First-principles data

With PBEsol+DMFT, we obtain for palladium on the gold site in FeAuSb4 (space group P2_1/c, monoclinic) (1 of 4 replaced) a largest lasting moment of a d shell in the paramagnet of 0.358 μB and a largest instantaneous moment of a d shell of 1.712 μB. With r2SCAN+rVV10, we obtain for the (101) facet of Co4Cu (space group I4/m, tetragonal) (8.9 Å thick film) a density of states within about 0.2 eV of the Fermi level of 0.726 states/eV per atom, a spin polarisation near the Fermi level of -66.60 % and a largest spin moment on one atom of 2.091 μB.